| Crystal | Symmetry | System | Method | Remark | Result |
|---|---|---|---|---|---|
| BN | F-43m | O on N's site next to S on N's site, charge +1, spin 1/2, about Cs symmetry, nucleus: B with 3 N at 1.53 to 1.54 Å and 1 S at 1.78 Å, 2.66 Å from the atom with the most spin | HSE06 | this charge is never the stable one; in a test radical the isotropic part was over 25% off the all-electron value | isotropic component of the boron-11 hyperfine interaction 26.3 MHz; dipolar hyperfine coupling T of ¹¹B (A∥ = a_iso + 2T) 2.57 MHz |
| antipolar o-HfO2 (Pbca) doped with 3.12 cat.% Al and with H on 1.56% of the anion sites | - | no applied stress, one SQS realization with cell contents Hf31AlO63H | PBEsol | not checked against measurements | shortest axis of the pseudocubic unit cell 4.981 Å; bpc (apc ≤ bpc ≤ cpc) 5.030 Å; longest pseudocubic lattice constant 5.203 Å |